Crystal & System & Method & Remark & Core-level C 1s binding-energy shift (relative to C bonded to 3 H and C in gaseous Ru(EtCp)2) [eV] & Initial-state part of the C 1s shift (relative to C bonded to 3 H and C in gaseous Ru(EtCp)2) [eV] & Final-state (screening) part of the C 1s shift (relative to C bonded to 3 H and C in gaseous Ru(EtCp)2) [eV] \\
\hline
hydroxylated monoclinic ZrO2(-111), with 4.5 bridging OH per nm² & C atom (bonded to 3 H and C; one of 2 alike) of intact adsorbed Ru(EtCp)2, coverage 0.75 per nm² & r²SCAN ΔSCF on r²SCAN+rVV10 geometries & not checked against measurements & -0.40 & 0.33 & -0.73 \\